First-principles data

When the (10-10) surface of Ta6MoN7 (space group P31) is calculated with r2SCAN, the surface energy per unit area is 2.99 J/m^2.
When Zn4Ti3Ge3O16 (10-2) (space group P-1, triclinic) is calculated with r2SCAN, the surface energy per unit area is 1.09 J/m^2.
We ran r2SCAN on HfZrOs4Si2 (112) (space group P4/mmm, tetragonal) and found that its surface energy per unit area is 2.31 J/m^2.
When GdCuHg7Cd3Te4Se8 (1-10) (space group P1, triclinic) is calculated with r²SCAN+rVV10, the surface energy per unit area is 0.29 J/m^2.
We ran r2SCAN on BeSb2O6 (103) (space group P42/mnm, tetragonal) and found that its surface energy per unit area is 1.04 J/m^2.
We ran r2SCAN on RbK2Pt8 (10-11) (space group P63/mmc, hexagonal) and found that its surface energy per unit area is 1.09 J/m^2.
We ran r2SCAN on the (001) surface of ThTcCoSi2 (space group I-4m2) (no spin) and found that its surface energy per unit area is 1.63 J/m^2.
When BaLa2O4 (311) (space group Fd-3m, cubic) is calculated with r²SCAN+rVV10, the surface energy per unit area is 0.97 J/m^2.
We ran r2SCAN on the (302) surface of MgMo9Zn7Al18Ge (space group P1) and found that its surface energy per unit area is 1.73 J/m^2.
When InSn2I5 (100) (space group Cmcm, orthorhombic) is calculated with r2SCAN, the surface energy per unit area is 0.06 J/m^2.
We ran r2SCAN on Ca2Pb2YInTe6 (10-1) (space group C2/m, monoclinic) and found that its surface energy per unit area is 0.28 J/m^2.
When SrCu2Si (10-12) (space group P63/mmc, hexagonal) is calculated with r2SCAN, the surface energy per unit area is 1.06 J/m^2.
We ran PBEsol on the (001) surface of LuIr2B2 (space group I4/mmm) and found that its surface energy per unit area is 2.04 J/m^2.
We ran r²SCAN+rVV10 on K2NH2 (110) (space group C2, monoclinic) (remark: perhaps lowered by a distortion) and found that its surface energy per unit area is 0.13 J/m^2.
When Zr3Ta2N4 (21-30) (space group P63/mmc, hexagonal) is calculated with r2SCAN, the surface energy per unit area is 2.35 J/m^2.
We ran r2SCAN on the (100) surface of A15 V3Pt (space group Pm-3n) and found that its surface energy per unit area is 2.75 J/m^2.
We ran r2SCAN on Zn4PtO6 (112) (space group Immm, orthorhombic) (remark: may be polar) and found that its surface energy per unit area is 1.17 J/m^2.
We ran r2SCAN on BiP9 (001) (space group P21/c, monoclinic) and found that its surface energy per unit area is 0.07 J/m^2.
When TiV4MnRu2 (102) (space group P4/mmm, tetragonal) is calculated with r2SCAN, the surface energy per unit area is 2.81 J/m^2.
When the (011) surface of MgPd8Sb2 (space group Immm) is calculated with r2SCAN, the surface energy per unit area is 1.24 J/m^2.
We ran r2SCAN on LiHg2InS4 (110) (space group I-4, tetragonal) and found that its surface energy per unit area is 0.44 J/m^2.
We ran r²SCAN+rVV10 on PbSnP4N8 (110) (space group Pc, monoclinic) and found that its surface energy per unit area is 1.43 J/m^2.
We ran r²SCAN+rVV10 on GdCuCd7Zn7Te8Se8 (010) (space group Cm, monoclinic) and found that its surface energy per unit area is 0.57 J/m^2.
We ran PBEsol on BaCuSi (201) (space group P213, cubic) and found that its surface energy per unit area is 0.76 J/m^2.
We ran r2SCAN on pyrite-type silicon dioxide (211) (space group Pa-3, cubic) and found that its surface energy per unit area is 0.51 J/m^2. In experiments on SiO2 (phase not stated), the mean surface energy is 0.3 J/m².
When the (100) surface of InPO4 (space group I41/amd) is calculated with r2SCAN, the surface energy per unit area is 0.66 J/m^2.
We ran r2SCAN on BeMoN2 (10-14) (space group R3m, rhombohedral) (remark: may be polar) and found that its surface energy per unit area is 2.66 J/m^2.
We ran r2SCAN on NaSr2Y3Ag3Te9 (001) (space group Pnma, orthorhombic) and found that its surface energy per unit area is 0.30 J/m^2.
We ran r2SCAN on InAl4N5 (130) (space group I-4, tetragonal) and found that its surface energy per unit area is 2.83 J/m^2.
When the (11-20) surface plane of HfCl2 (hafnium(II) chloride) (space group R3m, rhombohedral) is calculated with r²SCAN+rVV10, the surface energy per unit area is 0.90 J/m^2.
When Sc2SiTe (10-14) (space group R-3m, rhombohedral) is calculated with r2SCAN, the surface energy per unit area is 0.67 J/m^2.
We ran r2SCAN on Y2CSe (20-21) (space group P63/mmc, hexagonal) and found that its surface energy per unit area is 1.19 J/m^2.